Computed values

1. TiPt4Se8Te2 in P3m1, No. 156, neutral copper interstitial defect, 45-atom cell, from the pure elements: rVV10 formation energy E_f 0.52 eV